{"compound": "D019 MoRh3", "method": "PBEsol", "average DOS within approximately ±0.4 eV of the Fermi level [states/eV per atom]": 0.791, "highest zone-center phonon frequency of the computed cell [cm⁻¹]": 244.1}